First-principles data

Sc2AlN3 (P-3m1); optB86b-vdW (remark: without LO-TO splitting); top zone-centre optical mode 698 cm⁻¹
CdMnS2 (I-42d); SevenNet-0 (machine-learned potential); formation energy from the elements -0.6 eV/atom
barium nickel sulfide (BaNiS₂) (P4/nmm), uniaxial strain ε = -2% along [110]; RPBE (remark: doubtful); density of states N(E) averaged over approximately E_F ± 0.2 eV 0.469 states/eV per atom
Mo₃TaS₆Se₂ (P3m1), (0001) plane strained biaxially by -4.5%; PBE+D3(BJ); lattice parameter along the a axis 3.075 angstrom; c-axis length 24.74 angstrom; mass density 6.713 g/cc; average nearest-neighbor distance 2.410 angstrom; shortest center-to-vertex distance in the Mo coordination polyhedron 2.373 angstrom; maximum distance from Mo to its first-shell neighbors 2.505 angstrom
scandium niobium oxide (ScNbO₄) (P-4m2); MACE-MPA-0+D3(BJ) (machine-learned potential); volume per atom 11 Å³ per atom
Lu₂Ge₂O₅ (P-3m1); rev-vdW-DF2; calculated direct gap E_g,dir 0.956 eV
RuO2 (P42/mnm); LAK; density of states N(E) averaged over approximately E_F ± 0.2 eV 0.444 states/eV per atom
rock-salt PbTe (Fm-3m), -2.4% uniaxial strain along [001]; CHGNet 0.3.0 (machine-learned potential); energy relative to the unstrained structure 0.802 meV atom⁻¹; uniaxial stress σ (positive in tension) -0.342 GPa
PbAl2HfO6 (I-42m); PBEsol (remark: doubtful); average distance from the Hf site to its 4 nearest neighbors 2.110 angstrom
indium tantalum oxide (InTaO₃) (R32); PBE; arithmetic mean of the Voigt and Reuss shear moduli 23.01 GPa; E_VRH 64.51 GPa; C11 142.4 GPa; C12 96.73 GPa; C13 85.21 GPa; C33 164.3 GPa
intermetallic Fe₂CoPd (P4/mmm), sheared by +1.5% between the [100] and [001] axes; r2SCAN (remark: doubtful: it relaxed to a cell whose proportions differ from the given one's by over 8%); magnetization M 2.1 μB/atom
ordered Ba₀.₅Sr₀.₅TiO₃ (Pmm2), (100) plane strained biaxially by +0.5%; PBEsol; maximum distance from O to its first-shell neighbors 2.018 angstrom; lattice strain Δd/d_0 of the (100) planes -0.327 %
ordered ZnS₀.₇₅Se₀.₂₅ (P3m1), at 1.5 gigapascals; CHGNet 0.3.0 (machine-learned potential) (remark: without LO-TO splitting); top zone-centre optical mode 305 cm⁻¹
ordered AgTa₀.₅Nb₀.₅O₃ (C2); PBE; conduction-band effective mass 0.71 m_0
CsNaI2 (P-3m1); PBEsol; conduction-band effective mass 0.28 m_0
InBi (P4/mmm); LDA; density of states N(E) averaged over approximately E_F ± 0.2 eV 0.519 states/eV per atom; average Fermi velocity 9.994 10⁵ m/s
mercury indium sulfide (HgIn₂S₄) (Fd-3m); HSE06; calculated bandgap energy 1.5 eV; vs lab value: band gap 2.0 eV (spinel, 300 K, direct, optical)
ordered Ta₀.₂₅Nb₀.₇₅N (P3m1); r2SCAN; density of states N(E) averaged over approximately E_F ± 0.2 eV 0.252 states/eV per atom
zirconium tungsten tantalum silicide (Zr₂WTaSi₄) (Pm); r2SCAN; density of states N(E) averaged over approximately E_F ± 0.2 eV 0.462 states/eV per atom
K₂TeBr₃I₃ (R3m); PBEsol; lattice parameter along the a axis 7.919 angstrom; c-axis length 19.12 angstrom; mass density 3.963 g/cc; average nearest-neighbor distance 2.998 angstrom
TiO2 (P6222), -3% biaxial strain in the (11-20) plane; PBEsol; lattice strain Δd/d_0 of the (11-20) planes 3.920 %
platinum nickel silicide (Pt₃NiSi₄) (P2₁/m); PET-OMat-S (machine-learned potential) (remark: without LO-TO splitting); top zone-centre optical mode 411 cm⁻¹
ilmenite CdSnO3 (R-3); PBE; formation energy from the elements -1.3 eV/atom
cadmium sulfide (CdS) (P6₃mc); LDA; hole eff. mass (directional harmonic avg.) 0.268 m_0; vs lab value: CdS (phase not stated): hole mass 0.8 m_e (weighted average)